Calculated properties

3C-SiC, Si-site vanadium, charge state +1, free-carrier scattering neglected by PBEsol (partly with r²SCAN force constants) + T-matrix and Boltzmann transport (remark: the same calculation in r2SCAN missed its lab check on dopants that give free carriers; the defect's scattering is probably a little low; may not be converged in the phonon mesh; from a small supercell, whose images affect the defect strongly) -> lattice heat conductivity for 1 × 10¹⁷ defects per cubic centimetre at 300 K 482 W/mK, κ$_{L}$ at 300 K with 1 × 10¹⁸ defects/cm³ 475 W/mK, phonon thermal conductivity at 300 K and a defect density of 1 × 10¹⁹ cm⁻³ 424 W/mK, lattice contribution to the thermal conductivity at 300 K with 1 × 10²⁰ defects per cm³ 264 W/mK, lattice thermal conductivity κ$_{L}$ (300 K, 1e21 defects/cm³) 117 W/mK